Calculated properties

When an In atom (neighbours O at 2.10, 2.13, 2.14, 2.22 and 2.24 Å; H at 1.97 Å; nearest metal In at 3.15 Å; 1.97 Å from the defect) at an O vacancy holding one H (charge +1; as H on metal; the missing O was bonded to 3 In; nearest metals In at 2.2 Å, In at 2.5 Å, In at 2.6 Å, In at 2.8 Å and Ga at 3.0 Å) in amorphous indium gallium oxide with an atomic In:Ga ratio of 3:1 is calculated with LAK ΔSCF on r2SCAN geometries (remark: not checked against measurements; a learned potential made the glass; without the cell's charged background, about 0.2 eV higher per unit of positive charge), the core-level In 3d binding-energy shift (relative to its element's mean in the defect-free film) is -0.16 eV.
When an In atom (neighbours O at 2.10, 2.15, 2.20 and 2.20 Å; H at 1.82 Å; nearest metal Zn at 3.28 Å; 1.82 Å from the defect) at an O vacancy holding two H (charge 0; as two H on metals; the missing O was bonded to 3 In; nearest metals In at 1.8 Å, In at 2.3 Å, In at 2.4 Å, In at 3.1 Å and In at 3.3 Å) in amorphous In-Zn oxide (In:Zn = 5:1) is calculated with LAK ΔSCF on r2SCAN geometries (remark: not checked against measurements; a learned potential made the glass), the core-level In 3d binding-energy shift (relative to its element's mean in the defect-free film) is 0.39 eV.
We ran r2SCAN ΔSCF on an In atom (neighbours O at 2.17, 2.20, 2.20, 2.23, 2.30 and 2.45 Å; nearest metal In at 3.03 Å) in amorphous In-Zn oxide (In:Zn = 1:1) (defect-free, quenched sample 5) (remark: not checked against measurements; a learned potential made the glass) and found that its core-level In 3d binding-energy shift (relative to its element's mean in the defect-free film) is 0.45 eV.
We ran HSE06 ΔSCF on r2SCAN geometries on the nearest metal to an H on metal at interstitial H (charge -1) in amorphous multicomponent oxide with In, Ga and Zn cations in a mole ratio of 2:1:3 (remark: not checked against measurements; a learned potential made the glass; without the cell's charged background, about 0.2 eV higher per unit of positive charge; some sites include a lasting rearrangement of the glass; most sites probably have a lower form) and found that its core-level In 3d binding-energy shift (relative to its element's mean in the defect-free film, mean over the 3 sites where it's bonded to 4 O and 1 H) is -0.14 eV and its core-level In 3d binding-energy shift (relative to its element's mean in the defect-free film, mean over the 3 sites where it's bonded to 5 O and 1 H) is -0.18 eV.